Calculated properties

At the DFT-r2SCAN level, HfOSe in P213 shows a density ρ of 9.31 g/cm3, an energy relative to the most stable decomposition products of 68 meV atom⁻¹ and a cohesive energy E_c of 6.55 eV per atom.
At the DFT-PBE level, Ta9Os5Rh2 in No. 139 shows a density ρ of 17.62 g/cm3, a cohesive energy E_c of 8.20 eV per atom and a DOS at E_F of 0.91 per eV per atom.
At the DFT-r2SCAN level, BaRh2Pb2 in I4/mmm shows a density ρ of 9.79 g/cm3, a cohesive energy E_c of 4.12 eV per atom and a DOS at E_F of 0.30 per eV per atom.
According to r²SCAN+rVV10, Ba4OCl6 in P63mc has a density ρ of 4.01 g/cm3, an energy relative to the most stable decomposition products of -40 meV atom⁻¹ and a cohesive energy E_c of 4.84 eV per atom. Experiment gives Ba4OCl6 (P63mc) a density of 3.98 g/cm³ (single crystal, directly measured density, direct density measurement).
According to DFT-r2SCAN, HfMnSi in No. 62 has a density ρ of 9.26 g/cm3, an energy relative to the most stable decomposition products of -89 meV atom⁻¹, a cohesive energy E_c of 5.48 eV per atom and a DOS at E_F of 0.24 per eV per atom.
According to DFT-r2SCAN, Sm7Cd6Si2 in No. 65 has a density ρ of 7.57 g/cm3, an energy relative to the most stable decomposition products of 38 meV atom⁻¹ and a DOS at E_F of 0.78 per eV per atom.
At the r²SCAN+rVV10 level, HgO in P42/ncm shows a density ρ of 10.06 g/cm3 and a cohesive energy E_c of 2.19 eV per atom. Experimentally, HgO (Pnma) has a cohesive energy of 401.32 kJ/mol (enthalpy of atomisation at 298 K). Experimentally, HgO (montroydite, orthorhombic, Pnma) has a density of 11.14 g/cm³.
At the DFT-PBE level, Cs2RbGdI6 in No. 159 shows a density ρ of 3.49 g/cm3, an energy relative to the most stable decomposition products of 3 meV atom⁻¹ and a cohesive energy E_c of 2.91 eV per atom.
According to DFT-r2SCAN, AgSi2AsS6 in No. 15 has a density ρ of 3.42 g/cm3, an energy relative to the most stable decomposition products of 127 meV atom⁻¹ and a cohesive energy E_c of 3.68 eV per atom.
At the r²SCAN+D4 level, AuCl (gold(I) chloride) in No. 67 shows a density ρ of 7.71 g/cm3 and an energy relative to the most stable decomposition products of 14 meV atom⁻¹. In the lab, AuCl (I41/amd) shows a density of 7.57 g/cm³.
According to DFT-r2SCAN, Heusler Pd2TiSn in Fm-3m has a density ρ of 9.53 g/cm3, an energy relative to the most stable decomposition products of 25 meV atom⁻¹, a cohesive energy E_c of 4.64 eV per atom and a DOS at E_F of 0.57 per eV per atom.
At the DFT-r2SCAN level, Ba5CdPb3 in No. 193 shows a density ρ of 6.32 g/cm3, an energy relative to the most stable decomposition products of 98 meV atom⁻¹, a cohesive energy E_c of 2.79 eV per atom and a DOS at E_F of 1.12 per eV per atom.
According to DFT-PBE, LiYSn in No. 62 has a density ρ of 5.10 g/cm3, an energy relative to the most stable decomposition products of -77 meV atom⁻¹, a cohesive energy E_c of 3.68 eV per atom and a DOS at E_F of 0.23 per eV per atom.
According to r²SCAN+rVV10, FeSbO4 in I41md has a density ρ of 6.10 g/cm3, an energy relative to the most stable decomposition products of -76 meV atom⁻¹ and a cohesive energy E_c of 4.86 eV per atom. In the lab, FeSbO4 (rutile, P42/mnm) shows a density of 6 g/cm³ (powder).
According to DFT-r2SCAN, Li3MnCu2 in No. 59 has a density ρ of 3.82 g/cm3, a cohesive energy E_c of 2.57 eV per atom and a DOS at E_F of 0.329 per eV per atom.
According to DFT-r2SCAN, Ba2ZnP2 in No. 72 has a density ρ of 4.66 g/cm3, an energy relative to the most stable decomposition products of -53 meV atom⁻¹ and a cohesive energy E_c of 3.57 eV per atom.
At the DFT-r2SCAN level, CaSc2Ge2 in No. 139 shows a density ρ of 3.88 g/cm3, a cohesive energy E_c of 4.24 eV per atom and a DOS at E_F of 0.58 per eV per atom.
At the DFT-r2SCAN level, FeONBr3 in No. 9 shows a density ρ of 3.61 g/cm3 and a cohesive energy E_c of 3.05 eV per atom.
At the r²SCAN+rVV10 level, NiC4N3 in No. 69 shows a density ρ of 2.37 g/cm3, an energy relative to the most stable decomposition products of 502 meV atom⁻¹ and a cohesive energy E_c of 5.78 eV per atom.
At the DFT-PBE level, NaLi(BF4)2 in Cm (no spin) shows a density ρ of 2.19 g/cm3 and a cohesive energy E_c of 4.98 eV per atom.
At the DFT-r2SCAN level, Rb2LiAlF6 in No. 225 shows a density ρ of 4.02 g/cm3, an energy relative to the most stable decomposition products of 20 meV atom⁻¹ and a cohesive energy E_c of 4.64 eV per atom.
At the DFT-r2SCAN level, Lu2O2Te in No. 164 shows a density ρ of 9.49 g/cm3, an energy relative to the most stable decomposition products of 89 meV atom⁻¹ and a cohesive energy E_c of 6.40 eV per atom.
At the r²SCAN+rVV10 level, K8Li8Cd3S11 in No. 156 shows a density ρ of 2.59 g/cm3, an energy relative to the most stable decomposition products of 31 meV atom⁻¹ and a cohesive energy E_c of 3.25 eV per atom.
According to DFT-r2SCAN, Ca2VO4 in No. 64 (NSP calculation) has a density ρ of 3.94 g/cm3, a cohesive energy E_c of 5.92 eV per atom and a DOS at E_F of 0.691 per eV per atom.
According to DFT-r2SCAN, HfNbNi4Si4 in No. 123 has a density ρ of 7.87 g/cm3, an energy relative to the most stable decomposition products of 33 meV atom⁻¹, a cohesive energy E_c of 5.68 eV per atom and a DOS at E_F of 0.60 per eV per atom.
According to r²SCAN+U+rVV10, CoReO4 in Cmmm has a density ρ of 8.01 g/cm3 and an energy relative to the most stable decomposition products of 6 meV atom⁻¹.
According to DFT-PBE, Gd2MoO4N in No. 12 has a density ρ of 7.16 g/cm3, an energy relative to the most stable decomposition products of 33 meV atom⁻¹ and a cohesive energy E_c of 6.51 eV per atom.
According to DFT-r2SCAN, cubic Laves phase PrPt2 has a density ρ of 14.96 g/cm3, an energy relative to the most stable decomposition products of -53 meV atom⁻¹ and a DOS at E_F of 0.26 per eV per atom.
At the r²SCAN+D4 level, (C3NSCl3)2(Cl2) in No. 2 shows a density ρ of 1.96 g/cm3.
According to DFT-r2SCAN, BaV2H6 in No. 191 has a density ρ of 4.16 g/cm3, a cohesive energy E_c of 3.17 eV per atom and a DOS at E_F of 0.09 per eV per atom.
At the r²SCAN+U level, MgNiO3 in No. 148 shows a density ρ of 4.68 g/cm3.
According to DFT-r2SCAN, CaCu3Rh4O12 in Im-3 has a density ρ of 6.87 g/cm3, an energy relative to the most stable decomposition products of 5 meV atom⁻¹, a cohesive energy E_c of 4.61 eV per atom and a DOS at E_F of 0.49 per eV per atom.